Calculated properties

Compound	Space group	Case	Theory	Remark	Result	observed
Be₃ZnO₃Se	Pm	uniaxially strained by +0.75% along [100]	DFT (PBEsol)	-	calculated direct gap Eg,dir 0.273 eV	-
TiSi2C3	P3m1	-	DFT (PBEsol)	doubtful	hole conductivity effective mass (directional harmonic mean) 0.755 m0	-
tungsten trioxide (WO₃)	Pbca	-	DFT (PBE)	-	formation enthalpy -2.17 eV per atom	WO3 (yellow, P21/c): formation enthalpy = -200.8 kcal/mol (298 K)
Mo₃ReS₄Se₄	P3m1	pressurized to 4 GPa	DFT-LDA	-	net magnetization 0.00 μB per atom	-
Co₄Cu₃	P3m1	sheared by +4.5% between the [1-100] and [11-20] axes	DFT (PBEsol)	-	net magnetization 0.88 μB per atom	-
ordered Sc₀.₈Al₀.₂N	R-3m	-3.6% isotropic strain within the (0001) plane	SCAN	-	calculated direct gap Eg,dir 1.405 eV	-
ordered In₀.₅Al₀.₅N	P3m1	-	r2SCAN meta-GGA	-	conduction-band effective mass 0.18 m0	-
Pt2Mo-type VNi2	Immm	-	DFT (PBEsol)	-	near-Fermi-level density of states (DOS, window half-width ≈ 0.2 eV) 0.852 states/eV per atom; mean Fermi speed 3.502 10⁵ m/s	-
BiSbSTe₂	-	sheet, under an in-plane biaxial strain of +1%	DFT (PBE)	-	calculated band-gap energy 0.71 eV	-
antimony selenide (Sb₂Se₃)	Pnma	-	PBE+D3	-	calculated direct gap Eg,dir 0.839 eV	smallest direct gap = 1.17 eV (orthorhombic, 298 K)
CoPd	C2/m	+1% biaxial strain in the (100) plane	r2SCAN meta-GGA	-	V/N 13.3 Å³ per atom	-
MoSiC₂	P3m1	-	DFT-LDA	-	V/N 11.1 Å³ per atom	-
GeHf₂O₆	C222	(100) plane strained biaxially by +1.5%, remaining dimensions unchanged	DFT (PBE)	-	strain energy Es 4.795 meV per atom; average in-plane stress (σxx + σyy)/2 (tensile > 0) 2.495 GPa	-
Pb₄ZnSe₅	I4/mmm	-	GFN1-xTB (tight binding)	-	lowest q = 0 optical phonon frequency ν_opt (minus sign if imaginary) 22.22 1/cm	-
Zr3SiGe2O12	P2	-	DFT (PBE)	-	average distance from the Zr site to its 4 nearest neighbors 1.961 Å	-
CdMg₂Sn	F-43m	-	DFT (PBEsol)	-	ρ 5.100 g/cm^3; average distance from each atom to its closest neighbor 3.093 Å; cell parameter a 7.142 Å; average distance from the Mg site to its 8 nearest neighbors 3.093 Å	-
Cd₂Sn₂GeO₈	C2/m	-	MACE-MPA-0 (machine-learned potential)	-	formation enthalpy -1.52 eV per atom	-
Na₃OI	Pm-3m	-1.2% isotropic strain within the (001) plane	SevenNet-0 (machine-learned potential)	-	strain energy Es 1.339 meV per atom; average in-plane stress (σxx + σyy)/2 (tensile > 0) -0.869 GPa	-
AlB3As4	Imm2	-	GFN1-xTB (tight binding)	doubtful: it relaxed to a cell whose proportions differ from the given one's by over 8%	V/N 16.7 Å³ per atom	-
boron antimonide (BSb)	-	sheet, under an in-plane biaxial strain of +1.2%	revPBE	-	electron affinity χ 3.94 eV	-
ordered Cd₀.₈₇₅Zn₀.₁₂₅S₀.₅Te₀.₅	R3m	uniaxially strained by +2% along [0001]	Stillinger-Weber (force field)	-	strain energy Es 2.706 meV per atom; uniaxial stress (tension positive) 1.539 GPa	-
ordered Na₀.₅Li₀.₅AsSe₂	Cm	uniaxially strained by +1% along [010]	DFT-LDA	-	conduction-band effective mass 0.11 m0	-
Pb3SnTi2O9	P4/mmm	-	vdW-DF2	-	calculated direct gap Eg,dir 1.840 eV	-
GaIn2As3	Cmcm	-	LAK	-	near-Fermi-level density of states (DOS, window half-width ≈ 0.4 eV) 0.424 states/eV per atom	-